First-principles data

Formula  Symmetry  Case  Functional  Remark  Result
TiRu  Pm-3m, no. 221  solute Hf atoms, rich limits set by the pure elements or spontaneous vacancies, ignoring other compounds  optB86b-vdW on r2SCAN geometries  the same calculation in r2SCAN missed its lab check  Q (V_Ti mechanism, equilibrium, Ru-rich, from the most stable site) 4.51 eV; Ti-rich equilibrium activation enthalpy of diffusion via V_Ti, with its most stable site as the zero of energy 6.04 eV
TiSi  Pnma, no. 62  solute Ir atoms, rich limits set by the pure elements or spontaneous vacancies, ignoring other compounds  DFT-r2SCAN  this method missed its lab check  Ti-rich equilibrium activation enthalpy of diffusion via V_Ti, with its most stable site as the zero of energy 8.89 eV; Q (V_Ti mechanism, equilibrium, Si-rich, from the most stable site) 4.54 eV
TiB2  P6/mmm, no. 191  solute Bi atoms, rich limits set by the pure elements or spontaneous vacancies, ignoring other compounds  RPBE on r2SCAN geometries  the same calculation in r2SCAN missed its lab check; may not be converged with the cell's size; this route is in doubt  Ti-rich equilibrium activation enthalpy of diffusion via V_Ti, with its most stable site as the zero of energy 9.57 eV; Q (V_Ti mechanism, equilibrium, B-rich, from the most stable site) 6.47 eV
Ti5Si3  P6_3/mcm, no. 193  solute La atoms, rich limits set by the pure elements or spontaneous vacancies, ignoring other compounds  RPBE on r2SCAN geometries  the same calculation in r2SCAN missed its lab check; this route is in doubt  Ti-rich equilibrium activation enthalpy of diffusion via V_Ti, with its most stable site as the zero of energy 4.96 eV; Q (V_Ti mechanism, equilibrium, Si-rich, from the most stable site) 3.76 eV
TiSi2  Cmcm, no. 63  solute Mn atoms, rich limits set by the pure elements or spontaneous vacancies, ignoring other compounds  PBEsol on r2SCAN geometries  the same calculation in r2SCAN missed its lab check; this route is in doubt  Ti-rich equilibrium activation enthalpy of diffusion via V_Ti, with its most stable site as the zero of energy 9.68 eV; Q (V_Ti mechanism, equilibrium, Si-rich, from the most stable site) 5.44 eV